DFT results

PET-OMat-S (machine-learned potential) gives K6NbSbSe8 in R3 an enthalpy of formation of -0.99 eV/atom.

PBEsol predicts that a (100)-oriented surface of RuAl2 in I4/mmm (thickness t = 6.3 Å) has an E_vac − EF of 4.36 eV.

revPBE predicts that the (11-20) surface of In3P2Sb in P3m1 (6.5 Å film) has an ionization potential of 4.82 eV.

r2SCAN+SOC gives a (0001) film of Ag (elemental silver) (~7 Å thick) a DOS near EF (about ±0.2 eV) of 0.279 states/eV per atom.

LDA gives Mo substituting for Ta in TiTaCo6 in P4/mmm (1 in 4) a DOS near EF (about ±0.4 eV) of 1.134 states/eV per atom.

MACE-MPA-0 (machine-learned potential) gives a (110)-oriented surface of Fe5CoNi4 in P2/m (thickness t = 6.4 Å) a surface energy per unit area of 2.51 J/m².

MACE-MPA-0 (machine-learned potential) predicts that InGa3Al2As2Sb4 in C2 has a Debye temperature (elastic) of 189.7 K.

PBEsol predicts that a (110)-oriented surface of TiTaAl2 in Pmmm (thickness t = 6.9 Å) has a surface energy per unit area of 2.01 J/m².

EAM (force field) predicts that AgCuAl in P3m1 has a Voigt–Reuss–Hill shear modulus of 37.21 GPa, a Young's modulus (Voigt–Reuss–Hill average) of 101.2 GPa, an elastic modulus C11 of 180.6 GPa, an elastic modulus C12 of 95.31 GPa, an elastic modulus C13 of 84.28 GPa and an elastic modulus C33 of 192.5 GPa.

PBEsol gives ScZnInO4 in R3m (+3% biaxial strain in the (0001) plane) a length of lattice vector a of 3.503 Å and a lattice parameter c of 25.70 Å.

PET-OMat-S (machine-learned potential) gives a neutral vacancy on the Ge sublattice (V_Ge) (site 3 of 5) in Ge5SiN8 in Pm (28-atom supercell, elemental reference states) a ΔEf of 8.87 eV.

PBE predicts that a (11-20)-oriented surface of Sn4C3Ge in P3m1 (thickness t = 7.5 Å) has a surface energy per unit area of 0.80 J/m².